Calculated properties

PBEsol predicts that Pt5Cu6Zn (Immm, #71) (remark: without LO-TO splitting) has a highest zone-center phonon of 237 cm⁻¹.

r2SCAN gives UCrO4(001) surface (P21/c, #14) (5.3 Å thick) (remark: doubtful: it includes the strain energy of another functional's geometry) a surface energy of 1.2 J/m².

SOGGA predicts that an O substitutional on P (O_P) (next to 3 Al and 1 In) in InAl3P2As2 (Cm, #8) (sublattice concentration 1/8) (remark: doubtful: it includes the strain energy of another functional's geometry) has a substitution energy of -1.8 eV.

HSE12 gives Ta2NbW3(010) surface (Cmmm, #65) (20.4 Å thick) a density of states within about 0.2 eV of the Fermi level of 0.647 states/eV per atom.

HISS+SOC predicts that Zr2MoGe2(100) surface (P4/mbm, #127) (10.2 Å thick) (remark: doubtful: it includes the strain energy of another functional's geometry) has a surface energy of 2.7 J/m².

r2SCAN gives BeHg3Te4(100) surface (I-42m, #121) (9.4 Å thick) an electron affinity of 4.8 eV.

PET-OMat-S (machine-learned potential) gives As substituting for Bi in La3CoBi (I4/mcm) (1 in 6) (remark: doubtful) a substitution energy of 0.1 eV.

r²SCAN+SOC gives Ti2GaC(11-20) surface (R-3m, #166) (7.6 Å thick) a surface energy of 2.6 J/m².

r2SCAN gives the (001) surface of BaRh4Sn6 (I-42m) (4.8 Å film) a surface energy of 1.0 J/m².

EAM (force field) predicts that Zr3Ti2Ag (P4/mmm, #123) has a shear modulus (Hill average) of 30.43 GPa, a Young's modulus (Hill average) of 83.34 GPa, an elastic constant C11 of 161.6 GPa, an elastic constant C12 of 66.58 GPa, an elastic constant C13 of 99.57 GPa and an elastic constant C33 of 109.9 GPa.

BLYP predicts that a (11-20) film of CuO2Br (about 9 Å thick (on the ordered crystal's own axes), with Ag for the outermost Cu) has a density of states within about 0.2 eV of the Fermi level of 0.732 states/eV per atom.

HSE06 gives a Se substitutional on As (Se_As) in Cs2GeAs2 (Ibam, #72) (sublattice concentration 1/12) a substitution energy of -0.4 eV.

r²SCAN+D3(BJ)-ATM gives Zr2N2O (C2/m, #12) a volume of 14 Å³ per atom.

rev-vdW-DF2 gives a W substitutional on Nb (W_Nb) (14-fold site) in Ti2Nb5Mo (I4/mmm, #139) (sublattice concentration 1/20) (remark: doubtful: it includes the strain energy of another functional's geometry) a substitution energy of 0.0 eV.

HISS predicts that a S substitutional on N (S_N) (site 7 of 8) in Mo5Cr3N8 (P3m1, #156) (12.5% S-doped) has a density of states within about 0.4 eV of the Fermi level of 0.314 states/eV per atom.

HSE06 gives an Al substitutional on Si (Al_Si) (site 7 of 7) in Sn3Ge2Si7 (P3m1, #156) (sublattice concentration 1/21) (remark: doubtful: it includes the strain energy of another functional's geometry) a substitution energy of 0.7 eV.